Simulation summary

At the r²SCAN level, tetragonal Ir4Cr (I4/m) shows a V/N of 13.7 Å^3/atom. According to r²SCAN, Se_S in cubic Bi2Rh3S2 (I213) (substituted fraction x = 1/8) has an electronic density of states near the Fermi level (within about 0.4 eV) of 0.475 states/eV per atom. According to GGA-PBEsol, orthorhombic Sn2Al2La (Fmmm) has an electronic density of states near the Fermi level (within about 0.4 eV) of 0.690 states/eV per atom. According to r²SCAN, the (110) surface plane of tetragonal CoFe2 (I4/mmm) (film thickness 5.9 Å) has a surface energy of 2.72 J/m2. According to GGA-PBEsol, LaAg2Zn2 (I4/mmm) has an electronic density of states near the Fermi level (within about 0.2 eV) of 0.745 states/eV per atom, a shear modulus (VRH average) of 22.71 GPa, an E_VRH of 62.66 GPa, a second-order elastic constant C11 of 99.63 GPa, a second-order elastic constant C12 of 70.58 GPa and a second-order elastic constant C13 of 85.36 GPa. According to HSE, orthorhombic GaRh5S8 (F222) has an electronic density of states near the Fermi level (within about 0.4 eV) of 0.053 states/eV per atom. At the r2SCAN+rVV10 level, S_Cl in a sheet of Sn2MnO2Cl2 (substituted fraction x = 1/10) (remark: not the ground state) shows a net magnetic moment of the simulation cell (spin only) of 24 μB and a largest atomic spin magnetic moment of 4.295 μB. According to optB88-vdW, Vac_Sn⁰ (site 1 of 3) in triclinic Sn3TiS5Se3 (P1) (calculated in a cell of 24 atoms) (remark: doubtful: the average over energy may be far from the value at the Fermi level itself, and can even change the other way) has an electronic density of states near the Fermi level (within about 0.4 eV) of 0.331 states/eV per atom. According to r2SCAN+SOC, hexagonal Hf3CaN4 (P63/mmc) has an electronic density of states near the Fermi level (within about 0.4 eV) of 0.234 states/eV per atom. At the HSE03 level, the (11-20) surface of InGa3N2As2 (P3m1) (5.4 Å film) (remark: doubtful: it includes the strain energy of another functional's geometry) shows a surface energy of 0.13 J/m2. According to GGA-PBEsol, trigonal NiPt2Ti3Ge3 (P3m1) has a Debye temperature ΘD from the average sound velocity of 362.0 K. According to rev-vdW-DF2, MoSeTe (P63mc) has a formation enthalpy of -0.45 eV per atom.